Task: estimate the PBEsol0 result for tetragonal rubidium beryllium arsenide RbBe4As3 (space group P4/mmm, #123) (constrained to the KBe4As3 lattice).
Answer: calculated band-gap energy 1.7 eV